Calculated properties

| Compound | Space group | Case | Functional | Remark | Result |
|---|---|---|---|---|---|
| ScInY2N4 | C2/m | - | r2SCAN | - | theoretical density 6.118 g/cm^3; average nearest-neighbor distance ⟨d_NN⟩ 2.338 Å; lattice constant a 11.01 Å; b-axis length 3.368 Å; c lattice constant 5.845 Å; β (conventional cell) 99.80 ° |
| yttrium niobate | C2/m | - | MACE-MPA-0 (machine-learned potential) | - | E_form -3.20 eV per atom |
| CuSr2LiSb2 | P-6m2 | - | PBEsol | doubtful: the gap is so narrow that the bands may be inverted | conduction-band effective mass 0.30 m_0 |
| InCuMg | I4mm | - | rMS-RPBEl | doubtful | mean carrier speed at the Fermi energy 9.593 10⁵ m/s |
| chlorine | Fmmm | at p = 2 GPa | HISS | - | calculated energy band gap 2.95 eV |
| Ge2N2O | Cmc21 | +1% [010] uniaxial strain | revPBE0 | - | calculated smallest direct gap 5.338 eV |
| VCsSe2 | C2/c | - | LDA | - | density of electronic states g(E) within roughly 0.2 eV on either side of the Fermi level 0.674 states/eV per atom; spin polarization near the Fermi level -45.81 %; maximum spin magnetic moment on a single atom 0.746 μ_B |
| Pt5Ag | P4/mmm | - | PBEsol | - | density of electronic states g(E) within roughly 0.2 eV on either side of the Fermi level 1.423 states/eV per atom; direction-averaged Drude plasma frequency 6.072 eV; unscreened plasma energy in the basal plane 6.686 eV; Drude plasma energy ħω_p along the c axis 4.606 eV; direction-averaged ρλ 5.916 10⁻¹⁶ Ω m²; in-plane ρλ product 4.783 10⁻¹⁶ Ω m² |